Simulation summary

1. Y4Ni8AlGaGe6 [I-42m]: PET-OMat-S (machine-learned potential) v_t (polycrystal) 2.554 km/s, elastic Debye temperature θ_D 338.2 K
2. CdMgZnO3 [Cmc21]: MACE-MPA-0 (machine-learned potential) v_t (polycrystal) 2.454 km/s, elastic Debye temperature θ_D 344.8 K
3. MgGa2SeSTe2 [P1]: MACE-MPA-0 (machine-learned potential) v_t (polycrystal) 1.967 km/s, elastic Debye temperature θ_D 212.2 K
4. ZnAuAgPd2 [Cmcm]: PET-OMAD-S (machine-learned potential) v_t (polycrystal) 1.951 km/s, elastic Debye temperature θ_D 264.7 K
5. V5NbTa8 [Pm]: PET-OMat-S (machine-learned potential) v_t (polycrystal) 1.459 km/s, elastic Debye temperature θ_D 193.3 K
6. Co2Ni3PtCu8 [C2]: EAM (force field) v_t (polycrystal) 2.516 km/s, elastic Debye temperature θ_D 371.5 K
7. Ta2PbSrO7 [C2]: SevenNet-l3i5 (machine-learned potential) v_t (polycrystal) 1.747 km/s, elastic Debye temperature θ_D 222.3 K
8. Zn3Cd2SeSTe3 [Cm]: PET-MAD-S 1.6+D3(BJ) (machine-learned potential) v_t (polycrystal) 1.884 km/s, elastic Debye temperature θ_D 208.6 K
9. Rb2K2Mg4BiSb3 [I4mm]: PET-OMAD-S (machine-learned potential) v_t (polycrystal) 1.803 km/s, elastic Debye temperature θ_D 186.4 K
10. TaCrP [P-62m]: DFT-PBEsol v_t (polycrystal) 3.319 km/s, elastic Debye temperature θ_D 469.5 K
11. Pt5Se2S2 [Pc]: PET-MAD-S 1.6 (machine-learned potential) v_t (polycrystal) 2.127 km/s, elastic Debye temperature θ_D 271.4 K
12. NbV2Ir5 [Amm2]: DFT-r2SCAN v_t (polycrystal) 3.080 km/s, elastic Debye temperature θ_D 421.2 K
13. In5Tl3Te4 [P3m1]: PET-OMAD-S (machine-learned potential) v_t (polycrystal) 1.288 km/s, elastic Debye temperature θ_D 136.2 K
14. Zn2Cd3TeSe4 [Cm]: DFT-PBEsol v_t (polycrystal) 1.821 km/s, elastic Debye temperature θ_D 203.8 K
15. Hg2Mg2Te3Se [Pm]: PET-OMAD-S (machine-learned potential) v_t (polycrystal) 1.319 km/s, elastic Debye temperature θ_D 139.5 K
16. Pt3Pd3Cr2 [Fmmm]: MACE-MPA-0 (machine-learned potential) v_t (polycrystal) 2.553 km/s, elastic Debye temperature θ_D 343.9 K
17. InAlZn2Rh2Ir2 [P-42m]: MACE-MPA-0 (machine-learned potential) v_t (polycrystal) 2.529 km/s, elastic Debye temperature θ_D 344.2 K
18. Al8Nb3Ti [Cm]: MACE-MPA-0 (machine-learned potential) v_t (polycrystal) 4.039 km/s, elastic Debye temperature θ_D 531.1 K
19. Cd3Zn3NiMn [Amm2]: PET-OMat-S (machine-learned potential) v_t (polycrystal) 1.785 km/s, elastic Debye temperature θ_D 233.2 K
20. Cu4IrCo3Hf4Sc4 [P-43m]: PET-OMat-S (machine-learned potential) v_t (polycrystal) 2.173 km/s, elastic Debye temperature θ_D 285.7 K
21. AgCu3RbFr3 [Fmmm]: DFT-PBEsol v_t (polycrystal) 1.051 km/s, elastic Debye temperature θ_D 104.2 K
22. Mo3WSb6 [Cm]: PET-MAD-S 1.6 (machine-learned potential) v_t (polycrystal) 2.474 km/s, elastic Debye temperature θ_D 294.5 K
23. Sn2Fe2Ag4Se7S [Pm]: PET-OMat-S (machine-learned potential) (remark: not the ground state) v_t (polycrystal) 1.580 km/s, elastic Debye temperature θ_D 178.0 K
24. Hf8Co4Cu3Rh [I4/mmm]: PET-OMat-S (machine-learned potential) v_t (polycrystal) 1.707 km/s, elastic Debye temperature θ_D 226.0 K
25. WNbTa5 [Cm]: PET-OMAD-S (machine-learned potential) v_t (polycrystal) 1.488 km/s, elastic Debye temperature θ_D 193.9 K
26. GaRu2Sc2Hf [I4/mmm]: PET-OMAD-S (machine-learned potential) v_t (polycrystal) 2.765 km/s, elastic Debye temperature θ_D 358.0 K
27. Fe2Co2Ni3Au5 [Cm]: MACE-MPA-0 (machine-learned potential) v_t (polycrystal) 2.005 km/s, elastic Debye temperature θ_D 276.6 K
28. Al2Cu8Pt3Co [Pm]: MACE-MPA-0 (machine-learned potential) v_t (polycrystal) 2.339 km/s, elastic Debye temperature θ_D 329.0 K
29. Sn3CuZn3SiP8 [C2]: PET-MAD-S 1.6 (machine-learned potential) v_t (polycrystal) 3.019 km/s, elastic Debye temperature θ_D 360.6 K
30. Li2RbCsSiO4 [P-1]: SevenNet-0+D3(BJ) (machine-learned potential) v_t (polycrystal) 2.469 km/s, elastic Debye temperature θ_D 332.9 K
31. In2Ag2TeSe3 [C2]: PET-MAD-S 1.6+D3(BJ) (machine-learned potential) v_t (polycrystal) 1.382 km/s, elastic Debye temperature θ_D 151.7 K
32. Sr6SnGeO2 [Imm2]: MACE-MPA-0 (machine-learned potential) v_t (polycrystal) 2.614 km/s, elastic Debye temperature θ_D 288.5 K